Computed values

Compound	Case	Method	Remark	Isotropic hyperfine coupling a_iso of gallium-69 [MHz]	Principal hyperfine parameter A_ii(⁶⁹Ga), smallest by absolute value [MHz]	Intermediate-magnitude principal component of the gallium-69 hyperfine interaction [MHz]	Largest-magnitude ⁶⁹Ga A-tensor principal component [MHz]
amorphous In-Ga-O with In:Ga = 1:5	Ga atom (neighbours O at 1.85, 1.85 and 1.85 Å; nearest metal Ga at 2.78 Å; 1.99 Å from the defect) with the most spin in its sphere at an O vacancy (charge +1; the missing O was bonded to 3 Ga; nearest metals Ga at 1.9 Å, Ga at 2.0 Å, Ga at 2.4 Å, Ga at 2.9 Å and In at 3.7 Å)	HSE06 on r2SCAN geometries	not checked against measurements; a learned potential made the glass; this method's Ga and In couplings were 30 to 70% too small in two measured radicals; the isotropic part lacks core polarization; this form is never the stable one in HSE06	1262	1204	1207	1374